Calculated properties

hydroxylated wz-ZnO(0001) (5.6 μ-OH nm⁻²), Si atom (bonded to 3 H and N) of intact adsorbed trisilylamine, 0.92 nm⁻² coverage / PBEsol ΔSCF on r2SCAN+rVV10 geometries (remark: not checked against measurements; the slab has an unscreened polarization field; at best metastable, as a reacted form is lower; a bond of the surface opens) / chemical shift of the silicon 2p3/2 binding energy relative to silicon bound to 3 H and N in SiH$_{3}$(NSi$_{2}$H$_{6}$) vapour: -3.00 eV
bare (10$\bar{1}$0) face of AlN, Si atom (bonded to H and 3 Cl, and to N of the surface) of intact adsorbed SiHCl3, 1.08 nm⁻² coverage / PBEsol ΔSCF on r2SCAN+rVV10 geometries (remark: not checked against measurements; partly dissociated, with a bond stretched by over 18%; at best metastable, as a reacted form is lower) / Si 2p3/2 XPS chemical shift with respect to Si bound to H and 3 Cl in gas-phase SiHCl$_{3}$: -1.60 eV
bare, unpassivated (001) surface of the C54 polymorph of TiSi$_{2}$, Si atom (in Br2Si; bonded to 2 Br, and to 2 Si and 2 Ti of the surface) of reacted SiBr4 (split into Br2Si (on Si and Ti) and 2 × Br (on Ti)), 0.64 nm⁻² coverage / PBEsol ΔSCF on r2SCAN+rVV10 geometries (remark: not checked against measurements; the thin slab distorts; the surface is metastable, as it has a lower form; other products may be lower) / shift in Si 2p3/2 core ionisation energy (binding energy plus adsorbate-free surface work function) relative to silicon attached to 4 Br in SiBr$_{4}$ gas: -5.41 eV
TiO$_{2}$(101) (anatase, clean surface), Si atom (bonded to O and 3 C) of intact adsorbed SiMe3(OMe), 0.86 nm⁻² coverage / HSE06 ΔSCF on r2SCAN+rVV10 geometries (remark: not checked against measurements) / core-level Si 2p3/2 binding-energy shift (relative to Si bonded to O and 3 C in gaseous SiMe3(OMe)): 0.45 eV
hydroxylated alpha-phase Al$_{2}$O$_{3}$ (0001) with 15.3 × 10¹⁴ bridging OH groups per cm², Si atom (in Cl4Si2; bonded to Cl and Si, and to 2 O of the surface) of the adsorbed product of the step O-H* + O-Si(SiCl3)Cl2* → (O)2Si(SiCl3)Cl* + HCl (earlier: Si2Cl6 binds at O-H and loses Cl as HCl; SiCl3 = trichlorosilyl), 0.73 nm⁻² coverage / PBEsol ΔSCF on r2SCAN+rVV10 geometries (remark: not checked against measurements; the product may have lower forms) / Si 2p3/2 binding energy minus that of Si bonded to 3 Cl and Si in gaseous Si$_{2}$Cl$_{6}$: -3.05 eV
bare a-InGaZnO$_{4}$, Si atom (in a molecule with no bond to the surface; bonded to 4 C) of intact adsorbed SiMe4, 0.86 nm⁻² coverage / PBEsol ΔSCF on r2SCAN+rVV10 geometries (remark: not checked against measurements; one small patch, and a learned potential made the glass) / core-level Si 2p3/2 binding-energy shift (relative to Si bonded to 4 C in gaseous SiMe4): 0.38 eV
hydrogen-free diamond(100) (2×1) symmetric-dimer surface, Si atom (in Cl3Si; bonded to 3 Cl, and to C of the surface) of reacted SiCl4 (split into Cl3Si (on C) and Cl (on C)), 0.99 nm⁻² coverage / r2SCAN ΔSCF on r2SCAN+rVV10 geometries (remark: not checked against measurements; other products may be lower) / Si 2p3/2 XPS peak shift in binding energy, referenced to Si with 4 bonded Cl neighbours in SiCl$_{4}$ vapour: -1.81 eV / initial-state component of the Si 2p3/2 binding energy shift with respect to Si coordinated by 4 Cl atoms in gaseous SiCl$_{4}$: -0.22 eV / final-state component ΔE$_{final}$ of the Si 2p3/2 shift from Si bonded to 4 Cl in SiCl$_{4}$ gas: -1.59 eV
Si0.5Ge0.5(100)-(2×1), with one H on each dimer atom, Si atom (in Cl5Si2; bonded to 2 Cl and Si, and to Si of the surface) of the adsorbed product of the step Si-H* + Si2Cl6 → Si-Si(SiCl3)Cl2* + HCl (SiCl3 = trichlorosilyl), coverage 0.82 per nm² / r2SCAN ΔSCF on r2SCAN+rVV10 geometries (remark: not checked against measurements; one random arrangement of the alloy; the product may have lower forms) / Si 2p3/2 binding energy minus that of Si bonded to 3 Cl and Si in gaseous Si$_{2}$Cl$_{6}$: -2.94 eV / initial-state contribution to the Si 2p3/2 core-level shift relative to Si bonded to 3 Cl and Si in gas-phase Si$_{2}$Cl$_{6}$: -1.05 eV / final-state contribution to the Si 2p3/2 core-level shift relative to Si bonded to 3 Cl and Si in gas-phase Si$_{2}$Cl$_{6}$: -1.89 eV
am-HfO$_{2}$ with a surface OH concentration of 6.7 per nm², Si atom (bonded to 3 H and Cl, and to O of the surface) of intact adsorbed SiH3Cl, 0.84 nm⁻² coverage / PBEsol ΔSCF on r2SCAN+rVV10 geometries (remark: not checked against measurements; one small patch, and a learned potential made the glass; at best metastable, as a reacted form is lower) / chemical shift of the silicon 2p3/2 binding energy relative to silicon bound to 3 H and Cl in SiH$_{3}$Cl vapour: -2.44 eV
β-Si$_{3}$N$_{4}$(0001) surface with 6.0 NH$_{2}$ and 6.0 NH groups per nm², Si atom (in C4H13N2Si; bonded to H and 2 N, and to N of the surface) of the adsorbed product of the step N-SiH2(NHtBu)* + NH2 → N-SiH(NH2)(NHtBu)* + H (earlier: SiH2(NHtBu)2 binds at N-H and loses NHtBu as tBuNH2), 0.67 nm⁻² coverage / PBEsol ΔSCF on r2SCAN+rVV10 geometries (remark: not checked against measurements; the product may have lower forms) / core-level Si 2p3/2 binding-energy shift (relative to Si bonded to 2 H and 2 N in gaseous SiH2(NHtBu)2): -1.20 eV
bare (100) face of TiN, Si atom (in Cl2Si; bonded to 2 Cl, and to N and Ti of the surface) of the adsorbed product of the step SiCl3* → SiCl2* + Cl* (earlier: Si2Cl6 dissociates at its bond to SiCl3; SiCl3 = trichlorosilyl), 0.86 nm⁻² coverage / RPBE ΔSCF on r2SCAN+rVV10 geometries (remark: not checked against measurements; the program warned about the relaxation's electronic state; the product may have lower forms) / Si 2p3/2 binding energy shift with respect to Si bound to 3 Cl and another Si in gaseous Si$_{2}$Cl$_{6}$ (adsorbate-free surface's work function added): -5.29 eV